Calculated properties

r2SCAN meta-GGA predicts that the (101) surface of Cs6InGaSb4 (P21/m) has a γ_surf of 0.11 J m-2.
r2SCAN meta-GGA predicts that the (100) surface of Ti2Ni (Fd-3m) has a γ_surf of 2.19 J m-2.
r2SCAN+U predicts that the (010) Hf1 La2 Mn1 O6 surface (P2_1/c, #14) has a γ_surf of 1.17 J m-2.
r2SCAN meta-GGA gives the (101) surface of Lu3B5O12 (Pmna) a γ_surf of 1.57 J m-2.
r2SCAN meta-GGA predicts that the (011) B4 Mo1 Os1 surface (Pmma, #51) has a γ_surf of 3.03 J m-2.
r2SCAN meta-GGA gives the (110) Al3 Ge2 Mn1 Os2 surface (P4/mmm, #123) a γ_surf of 1.55 J m-2.
r2SCAN meta-GGA gives the (100) La1 S1 Se1 surface (P2_1/c, #14) a γ_surf of 0.63 J m-2.
r2SCAN+rVV10 predicts that the (10-11) surface of BaSn3S4 (R3) has a γ_surf of 0.39 J m-2.
r2SCAN meta-GGA predicts that the (0001) Co2 Pt1 Rb2 Te6 surface (P-31m, #162) (no spin) (remark: may be polar) has a γ_surf of 0.55 J m-2.
r2SCAN meta-GGA predicts that the (10-10) Bi1 Cu3 La3 Sb3 surface (R3c, #161) (remark: may be polar) has a γ_surf of 0.99 J m-2.
r2SCAN meta-GGA predicts that the (112) Al2 Co1 Hf1 surface (Cmcm, #63) (no spin) has a γ_surf of 2.08 J m-2.
r2SCAN meta-GGA gives the (2-1-11) surface of ZrNb8 (P-31m) a γ_surf of 2.07 J m-2.
r2SCAN meta-GGA predicts that the (010) Al2 Ga4 P4 S3 surface (Cmc2_1, #36) has a γ_surf of 0.60 J m-2.
r2SCAN meta-GGA predicts that the (0001) Ga1 N4 P1 Si1 surface (R3, #146) has a γ_surf of 2.43 J m-2.
r2SCAN meta-GGA gives the (33-1) Cd3 S1 Te2 surface (Cc, #9) a γ_surf of 0.31 J m-2.
r2SCAN meta-GGA predicts that the (11-20) Mn3 Ta2 V1 surface (P-3m1, #164) (no spin) has a γ_surf of 3.30 J m-2.
r2SCAN meta-GGA predicts that the (211) N2 O5 Zr4 surface (I4cm, #108) has a γ_surf of 1.74 J m-2.
r2SCAN meta-GGA predicts that the (0001) F1 Na4 surface (R-3m, #166) has a γ_surf of 0.29 J m-2.
DFT-LDA gives the (011) surface of Pd3Se4 (C2/m) a γ_surf of 0.67 J m-2.
r2SCAN meta-GGA gives the (001) stannite Ag2ZnGeS4 surface a γ_surf of 0.46 J m-2.
r2SCAN meta-GGA predicts that the (211) La1 Li1 Mg2 surface (Fm-3m, #225) (remark: perhaps lowered by a distortion) has a γ_surf of 0.75 J m-2.
r2SCAN meta-GGA gives the (110) surface of CaInSn2 (P4/mmm) a γ_surf of 0.53 J m-2.
r2SCAN meta-GGA gives the (103) surface of SrAg2Sn2 (I4/mmm) a γ_surf of 0.60 J m-2.
r2SCAN meta-GGA gives the (001) surface of stannite Cu2ZnSiTe4 (I-42m) a γ_surf of 0.38 J m-2.
r2SCAN meta-GGA gives the (100) Al1 In1 Si4 Y4 surface (P4/m, #83) a γ_surf of 1.01 J m-2.
r2SCAN+rVV10 gives the (211) Ge1 In2 Se1 surface (I-42d, #122) a γ_surf of 0.65 J m-2.
r2SCAN meta-GGA predicts that the (021) surface of CuGaGeSiAs2P2 (P1) has a γ_surf of 0.90 J m-2.
r2SCAN meta-GGA gives the (110) Al1 Be1 Cr1 Se4 surface (Imma, #74) (remark: may be polar) a γ_surf of 0.68 J m-2.
r2SCAN meta-GGA predicts that the (001) surface of GdMnNi2Cu2 (Imm2) has a γ_surf of 1.69 J m-2.
r2SCAN meta-GGA predicts that the (110) F1 Nb3 O7 surface (Pmmn, #59) has a γ_surf of 0.72 J m-2.
r2SCAN+rVV10 predicts that the (01-12) surface of rhombohedral Sb (R-3m) has a γ_surf of 0.44 J m-2.
r2SCAN meta-GGA predicts that the (100) surface of tetragonal Fe3B (I-4) has a γ_surf of 2.63 J m-2.